gaseous Ge(NHMe)(NEtMe), name: (ethylmethylamido)(methylamido)germanium by ωB97X-D3(BJ) → zero-point energy 4.515 eV
gaseous SiH2(NEtMe), name: (ethylmethylamido)dihydridosilicon by ωB97X-D3(BJ) → zero-point energy 3.464 eV
gaseous GaMe3(NHMe2), name: (dimethylamine)trimethylgallium by ωB97X-D3(BJ) → zero-point energy 5.539 eV
gaseous GeCl3(OAc), name: (acetato)trichlorogermane by ωB97X-D3(BJ) → zero-point energy 1.542 eV
gaseous GeClBr2⁻, singlet, anion of: dibromochlorogermyl radical by ωB97X-D3(BJ) → zero-point energy 0.069 eV
gaseous SiMe2(NiPr2), name: (diisopropylamido)dimethylsilicon by ωB97X-D3(BJ) → zero-point energy 7.388 eV
gaseous HfCl4(AsH3)⁻, doublet, anion of: (arsine)tetrachlorohafnium by ωB97X-D3(BJ) → zero-point energy 0.776 eV
gaseous CoS2⁺, quintet, rearranged, cation of: cobalt disulfide by ωB97X-D3(BJ) (remark: a ground state's spin is unsure) → zero-point energy 0.078 eV
gaseous Si(NHtBu)⁻, triplet, anion of: (tert-butylamido)silicon by ωB97X-D3(BJ) (remark: a ground state's spin is unsure; the ion is at best metastable) → zero-point energy 3.739 eV
gaseous Mo(C6H6)(CO)3, name: (benzene)tricarbonylmolybdenum by ωB97X-D3(BJ) → zero-point energy 3.517 eV
gaseous TaMe5⁺, doublet, rearranged, cation of: pentamethyltantalum by ωB97X-D3(BJ) → zero-point energy 4.693 eV
gaseous InMe(SH), name: methyl(sulfanyl)indium by ωB97X-D3(BJ) → zero-point energy 1.204 eV, lowest harmonic wavenumber 57 cm-1, highest harmonic wavenumber 3187 cm-1
gaseous Zr(MeCp)2⁺, doublet, cation of: bis(methylcyclopentadienyl)zirconium by ωB97X-D3(BJ) → zero-point energy 6.147 eV
gaseous Rh(EtCp)(C2H4)2, name: (ethylcyclopentadienyl)bis(ethylene)rhodium by ωB97X-D3(BJ) → zero-point energy 6.863 eV
gaseous SiCl(OH)3⁻, doublet, in loosely held pieces, anion of: chlorotrihydroxysilane by ωB97X-D3(BJ) (remark: the ion is at best metastable) → zero-point energy 1.194 eV, lowest harmonic wavenumber 50 cm-1, highest harmonic wavenumber 3866 cm-1
gaseous GeCl2(PH3)⁺, doublet, cation of: dichloro(phosphine)germanium by ωB97X-D3(BJ) → zero-point energy 0.834 eV, lowest harmonic wavenumber 81 cm-1, highest harmonic wavenumber 2570 cm-1